At the a fit to the RPA's screening (on r²SCAN's bands) level, ordered In0.125Ga0.875As (#216) shows a reciprocal screening length of 1.20 Å⁻¹. At the a fit to the RPA's screening (on r²SCAN's bands) level, TiS2 (titanium disulfide) (#62) shows a reciprocal screening length of 1.40 Å⁻¹. According to a fit to the RPA's screening (on r²SCAN's bands), Al5As3Se3 (#8) has a reciprocal screening length of 1.17 Å⁻¹. According to a fit to the RPA's screening (on r²SCAN's bands), ZnCu2GeSe2S2 (#31) has a reciprocal screening length of 1.25 Å⁻¹. According to a fit to the RPA's screening (on r²SCAN's bands), LaCuOSe (P4/nmm) has a reciprocal screening length of 1.35 Å⁻¹. According to a fit to the RPA's screening (on r²SCAN's bands), MgGa2GeN4 (I-42m) has a reciprocal screening length of 1.40 Å⁻¹. At the a fit to the RPA's screening (on r²SCAN's bands) level, GeSiS3 (#14) shows a reciprocal screening length of 1.22 Å⁻¹. According to a fit to the RPA's screening (on r²SCAN's bands), CdPb2TeO6 (#15) has a reciprocal screening length of 1.37 Å⁻¹. At the a fit to the RPA's screening (on r²SCAN's bands) level, wurtzite-stannite copper zinc silicon selenide shows a reciprocal screening length of 1.24 Å⁻¹. According to a fit to the RPA's screening (on r²SCAN's bands), MgZrN2 (P3m1) has a reciprocal screening length of 1.37 Å⁻¹. At the a fit to the RPA's screening (on r²SCAN's bands) level, Cd2MgSe3 (#9) shows a reciprocal screening length of 1.16 Å⁻¹. According to a fit to the RPA's screening (on r²SCAN's bands), Ba3Zr2O7 (I4/mmm) has a reciprocal screening length of 1.38 Å⁻¹.